formula & case & method & remark & isotropic ¹¹⁹Sn hyperfine coupling constant A_iso [MHz] & A_dip(¹¹⁹Sn) (A∥ = A_iso + 2A_dip) [MHz] \\
\hline
tetragonal rutile tin dioxide & Cd-on-Sn substitution, charge -1, spin 1/2, about C2h symmetry, nucleus: Sn with 6 O at 1.99 to 2.08 Å, 2.04 Å from the atom with the most spin, mean of 2 alike & DFT-HSE06 & the isotropic part lacks core polarization & 163 & 1.04 \\